Calculated properties

crystal	functional	remark	result
interface between WN and AlN(10-10)	r²SCAN with HSE06 band edges	this method failed its lab check	electron Schottky barrier 2.45 eV; hole Schottky barrier 3.16 eV
interface between Nb3Ga and CdS(0001)	r²SCAN with HSE06 band edges	this method failed its lab check	electron Schottky barrier 0.17 eV; hole Schottky barrier 2.00 eV
a-Ba0.6Y0.4O1.2 gate dielectric on SiGe3	r²SCAN with hybrid band edges	a learned potential made the glass; this method failed its lab check	electron barrier height 1.89 eV; hole barrier height 1.717 eV
Fd-3m ZrMo2(110) on C2/m Al2O3(100)	r²SCAN+rVV10 with HSE06 band edges	this method failed a lab check: a barrier's change between two metals on one substrate	electron Schottky barrier 1.41 eV; hole Schottky barrier 5.23 eV
orthorhombic HfSi2(021)/tetragonal Ga2AsP(112) [zincblende (110)] contact	r²SCAN+rVV10 with HSE06 band edges	this method failed a lab check: a barrier's change between two metals on one substrate	electron Schottky barrier 0.83 eV; hole Schottky barrier 0.93 eV
MoSi2 on diamond(110)	r²SCAN with HSE06 band edges	this method failed its lab check	electron Schottky barrier 4.29 eV; hole Schottky barrier 1.00 eV
interface between CoSi2 and BP(110)	r²SCAN with HSE06 band edges	this method failed a lab check: a barrier's change between two contacts on one III–V crystal; this method failed a lab check: a barrier's change between two nitrides or other such compounds on Si or Ge	electron Schottky barrier 1.20 eV; hole Schottky barrier 0.75 eV
interface between NiP3 and GaN(000-1)	r²SCAN with HSE06 band edges	this method failed its lab check	electron Schottky barrier 0.72 eV; hole Schottky barrier 2.43 eV